DFT results

formula & space group & system & functional & remark & result \\
\hline
threefold-coordinated Si atom with one dangling bond and three Si neighbours, near the interface between HfO2 and Si(001) & - & 0.7 Å into the Si from interface 2, the lower (001) face of Si against HfO2, total charge 0, reaction: Si-Cl + H2O → Si-OH + HCl & RPBE & one path at one site in one model; an end point may not be fully relaxed; not checked against measurements & initial-state energy relative to the isolated neutral passivated site and gas-phase H2O 1.14 eV \\
diamond cubic silicon & Fd-3m & platinum–germanium defect pair (Pt_Si–Ge_Si), spin state with total moment 0 μB for defect charge 0 and 1 μB for defect charge -1 & HSE06 & the spin is unsure; the pair isn't bound at some charges; other motions may carry the capture; the carrier changes its orbital on the way; such barriers missed their lab check, and real ones can be far lower & Marcus hole-capture barrier, q = -1 1.09 eV \\
the gas-phase protolysis SiCl2(CH3)(N(CH3)2) + HCl → SiCl3N(CH3)2 + CH4 & - & - & r2SCAN-D4//ωB97X-D3(BJ) & the same calculation in ωB97M-V missed its lab check on activation energies & singlet TS enthalpy relative to isolated reactants (T = 298 K) 170.8 kJ/mol \\
clean Ge(100)-p(2×2) with buckled dimers & - & C atom (bonded to 3 H and C; one of 4 alike) of intact adsorbed SiH3(NiPr2), coverage 0.78 × 10¹⁴ cm⁻² & HSE06 ΔSCF on r2SCAN+rVV10 geometries & its lab check passed, but had no case like this & C 1s core-level binding energy (CLBE, from the surface's pre-adsorption vacuum level, aligned to one measured peak) 290.07 eV \\
Rh-doped Nb(110) (one substitutional dopant, site 2.2 Å below the surface) & - & - & rev-vdW-DF2 & this method missed its lab check on pure metals & E_f(Rh_Nb) with respect to solid Rh and Nb -0.86 eV; segregation energy relative to the equivalent site 4.6 Å below the surface (negative if this site is favored) 0.49 eV \\
alpha-cristobalite SiO2 (101) surface carrying 4.9 × 10¹⁴ single silanols/cm² & - & band of the C-C stretch of CH bonded to two C and Ru (the lower in wavenumber of 2 such; one mode per cell) at the reacting site before the step O-Ru(C5H5)* + H2O + H2O → O-Ru(OH)* + CpH + H2O (earlier: RuCp2 binds at O-H and loses Cp as CpH), lateral cell size 1.6 nm² & rev-vdW-DF2 & - & bond length averaged over the stretching bonds 1.441 Å \\
ferroelectric LiTaO3 & R3c & Pd on Ta's site & r2SCAN & - & distance between Pd and its nearest neighbor O in the -1 charge state 2.00 Å; distance of the Pd atom from the lattice site, charge -1 0.11 Å; distance between Pd and its nearest neighbor O in the -2 charge state 2.02 Å; distance of the Pd atom from the lattice site, charge -2 0.11 Å; distance between Pd and its nearest neighbor O in the -3 charge state 2.14 Å; distance of the Pd atom from the lattice site, charge -3 0.11 Å \\
an O vacancy with added N near the interface of amorphous Hf0.5Zr0.5O2 on amorphous SiO2 & - & 1.2 Å into the amorphous Hf0.5Zr0.5O2 from interface 1 & r2SCAN & one site in one model; shallow levels aren't counted; the passivant doesn't stay bonded at the defect; the defect moves or rebonds away from this site; includes a wider rearrangement of the stack; a more oxidized form may be more stable & preferred charge state for a Fermi level at the valence band top of amorphous Hf0.5Zr0.5O2 5 e; stable charge state at the CBM of amorphous Hf0.5Zr0.5O2 -1 e \\
reaction Ru(CH2CHCH2)2(cod)* → Ru(CH2CHCH2)2* + cod* on Ru(0001) precovered with 1.9 CH2CHCH2 per nm² & - & 1.59 nm² cell, cod: 1,5-cyclooctadiene & r2SCAN+rVV10//rev-vdW-DF2 & the same calculation in rev-vdW-DF2 missed its lab check on clean surfaces' barriers; DFT didn't follow the whole path; the saddle is mainly another motion than the bond's breaking; the clean surface's value is doubtful & ΔΔE_TS (covered − clean, each vs. gas phase) 0.58 eV \\
AlN(10-10) with all outermost Al and N atoms singly capped by F and H respectively & - & etch step *AlF + *N + HF(g) + H2O(g) → *AlF-F + *N-H + H2O(g), where F is shared with Al (HF splitting its H-F bond over AlF and N, with H2O as the proton's relay), periodic slab with a lateral area of 0.93 nm² & HSE06-D3(BJ)//r2SCAN+rVV10 & - & computed band gap of the thin slab before the reaction step, including surface states 6.05 eV; slab HOMO energy vs. vacuum before the reaction step -9.18 eV; LUMO level of the slab before the etch step (E_vac = 0) -3.14 eV; computed thin-slab E_gap incl. surface states after reaction and desorption of any volatile product 6.03 eV; top of the slab's occupied states relative to vacuum at the end of the step, with any evolved gas removed -9.33 eV; lowest unoccupied energy level of the slab relative to vacuum after the reaction step and removal of any gaseous product -3.30 eV \\
bare (110)-oriented RuAl surface & - & ordered monolayer of the amine C10H6F17N (R-NH2 → RNH2*, R = 1H,1H,2H,2H-perfluorodecyl) & rev-vdW-DF2 & this kind of calculation missed its lab check; r2SCAN+rVV10's magnetism here may be an artefact & coverage Γ of lowest E per molecule (tested at 2.28, 2.66 and 3.19) 2.28 molecules/nm² \\
[Ge(C3H4O3)(OH)3]- (solvent: water) & - & trigonal bipyramidal, singlet, ligand bound by 1 alcohol O and 1 carboxyl O; ligand, in any protonation state: L-lactate & B3LYP-D4/C-PCM with no outer waters & - & Ge–ligand alcohol O bond length 1.821 Å; distance from the Ge center to the coordinated carboxyl oxygen 2.025 Å; shortest Ge–O(hydroxide) distance 1.804 Å; max. germanium–hydroxide bond length r(Ge–OH) 1.840 Å \\
4H-silicon carbide & - & silicon–oxygen defect pair (Si_C–O_C), 4H polytype, charge +1, spin 1/2, on the hexagonal site of C and the quasi-cubic site of C, about Cs symmetry, nucleus: Si with 4 C at 1.85 to 1.88 Å, 2.93 Å from the atom with the most spin, mean of 2 alike & r2SCAN on HSE06 geometries & this charge is never the stable one; the isotropic part lacks core polarization & isotropic HFCC of ²⁹Si -34.0 MHz; A_dip(²⁹Si) (A∥ = A_iso + 2A_dip) -2.01 MHz \\
zinc-blende indium phosphide & - & nitrogen–beryllium defect pair (N_P–Be_In), charge +2, Cs symmetry, local vibrational mode: the highest of 9 found about its light atoms, shared by the defect's Be and N & PBEsol at r2SCAN's lattice & - & harmonic wavenumber for a supercell of 64 lattice sites with single-k-point sampling 1150 cm-1 \\
inward diffusive transport of fluorine at the stepped (211)-oriented Rh surface & - & 1.4 F nm⁻², initial state: lowest-energy site ≤ 2.15 Å deep, final state: lowest-energy site 2.15–4.3 Å deep & r2SCAN+rVV10 on rescaled rev-vdW-DF2 geometries & not checked against measurements; the slab may have a lower magnetic state; a host atom moved far off its site; the saddle leads to a state with a displaced host atom; not the effective barrier, as the route passes a lower minimum that would trap the atom & ETS − EIS without zero-point energy 1.50 eV \\
hydroxylated monoclinic HfO2(001), with 7.6 bridging OH per nm², then modified (added HCl: 7.6 per nm²) & - & recoil ejection of HCl from the surface, centre-of-mass kick of HCl away from the surface along its normal, HCl not covalently bonded, Cl uppermost, 1.06 nm² cell, 0 K & r2SCAN & - & d(Cl-H) within the group, prior to the kick 1.31 Å; H-Cl distance at its nearest contact with the surface (before the kick) 2.12 Å; total Bader charge of the group before recoil -0.01 e; Bader effective charge of the struck chlorine atom before momentum transfer -0.42 e \\